{"formula": "In3AlAs4", "sg": "I-42m", "xc": "r²SCAN", "formation energy [eV per atom]": -0.45}
{"formula": "CuSiAsTe", "sg": "R3m", "case": "no spin", "xc": "HSE06+D3", "formation energy [eV per atom]": 0.00}